compound	space group	case	theory	remark	result
monoclinic HfO2	P21/c	interstitial Mo, charge +2, spin 1, about Ci symmetry, nucleus: O with 4 Hf at 2.18 to 2.44 Å and 1 Mo at 2.37 Å, 2.37 Å from the atom with the most spin, mean of 2 alike	PBEsol on HSE06 geometries	the ground state is unsure	isotropic ¹⁷O hyperfine coupling a 0.32 MHz; axial ¹⁷O hyperfine coupling b (A∥ = a + 2b) 0.97 MHz; quadrupole coupling eQVzz/h of ¹⁷O -3.44 MHz; net spin on the atom (in its Voronoi cell) 0.017 electrons
alpha-quartz SiO<sub>2</sub>	P3<sub>2</sub>21	interstitial Au, charge +2, spin 1/2, about C2 symmetry, nucleus: O with 2 Si at 1.70 Å and 1 Au at 2.04 Å, 2.04 Å from the atom with the most spin, mean of 2 alike	PBEsol on HSE06 geometries	-	isotropic ¹⁷O hyperfine coupling a -20.6 MHz; axial ¹⁷O hyperfine coupling b (A∥ = a + 2b) -12.1 MHz; quadrupole coupling eQVzz/h of ¹⁷O 6.84 MHz; net spin on the atom (in its Voronoi cell) 0.072 electrons
InGaZnO<sub>4</sub>	P2/m	oxygen–gallium divacancy (v<sub>O</sub>–v<sub>Ga</sub>), cation-ordered structure, O site coordinated by 2 Ga + 2 Zn, average distance 1.99 Å, total magnetic moment 1 μB for q = +2 and 2 μB for q = +1, metastable configuration for q = +2	DFT-HSE06	may be a broken-symmetry spin state; one charge is never the lowest (negative U)	mass-weighted displacement ΔQ between the charge states (+2/+1) 2.98 amu^½ Å; largest displacement of an atom between the charge states (+2/+1) 0.15 Å
bare (0001) face of ruthenium	-	RuO4 adsorbed on a full inhibitor layer of isopropanol (bound by iPrOH → C3H7O* + ½ H2; 3.8 per nm²), A = 1.57 nm², P = 10 Pa	transition-state theory on rev-vdW-DF2//r²SCAN+rVV10	not checked against measurements; the inhibitors move aside, over an unknown barrier; with estimated vibrations	log10 of the equilibrium fractional coverage by the intact molecule, ignoring reactions (250 °C) 0.0